First-principles data

DFT-PBE predicts that ordered Cd0.5Zn0.5O (space group #26) (+1% [100] uniaxial strain) has a lattice constant a of 3.474 Å, a lattice constant b of 6.045 Å, a lattice constant c of 5.564 Å, a density of 5.962 g/cm³, a mean distance to the nearest neighbour of 2.058 Å and a shortest distance from Cd to its first shell of neighbours of 2.214 Å.

DFT-r2SCAN gives Y2VPO8 (space group #119) (ε_biax = -1% in the (001) plane) an energy relative to the unstrained cell of 2.179 meV/atom and a mean in-plane stress, positive in tension of -2.676 GPa.

DFT-HSE06 gives In3Ga2As2Sb3 (space group R3m) a calculated band gap of 0.0 eV.

AM05 predicts that ZrRe2 (space group P63/mmc) has a calculated band gap of 0.0 eV. Measurements on it find a band gap of 0 eV (C14, a metal, no gap).

MACE-MPA-0 (machine-learned potential) predicts that OsFeNi6 (space group #12) (ε_biax = -1.5% in the (001) plane) has a volume of 11 Å³/atom.

Stillinger-Weber (force field) gives ordered CdS0.5Se0.5 (space group #115) ([100]–[001] shear strain: +1.2%) a lowest optical phonon at the zone centre (negative if imaginary) of 118.1 cm⁻¹.

DFT-PBEsol gives a sheet of GeSSe a lowest optical phonon at the zone centre (negative if imaginary) of 121.7 cm⁻¹.

DFT-r2SCAN gives MgPb3O4 (space group #107) (remark: doubtful: it includes the strain energy of another functional's geometry) a formation energy of -1.6 eV/atom.

DFT-PBE predicts that PbS (space group Fm-3m) (on the lattice of PbSe) has a Poisson's ratio (Hill average) of 0.204, a longitudinal speed of sound in a polycrystal of 3.131 km/s, a transverse speed of sound in a polycrystal of 1.910 km/s and an elastic Debye temperature of 202.0 K. When unstrained PbS (Fm-3m) is measured, the longitudinal speed of sound is 3.45 km/s (300 K, ultrasonic pulse-echo). When unstrained PbS (cubic, Fm-3m) is measured, the transverse speed of sound is 1840 m/s (298 K). When unstrained PbS (galena, Fm-3m) is measured, the Poisson's ratio is 0.28 (isotropic mean value for mineral). When unstrained PbS (rock salt, Fm-3m) is measured, the Debye temperature is 229 K (300 K).

PET-OMat-S (machine-learned potential) gives NiCuAl2 (space group #160) a shear modulus (Hill average) of 44.74 GPa, a Young's modulus (Hill average) of 119.2 GPa, an elastic constant C11 of 163.2 GPa, an elastic constant C12 of 96.06 GPa, an elastic constant C13 of 77.17 GPa and an elastic constant C33 of 250.0 GPa.

DFT-PBE gives gray antimony (Sb) (ε_biax = +1.2% in the (0001) plane) (remark: doubtful) a density of states within about 0.2 eV of the Fermi level of 0.059 states/eV per atom.

WC gives TiTaIr4 (space group #216) a calculated band gap of 0.0 eV.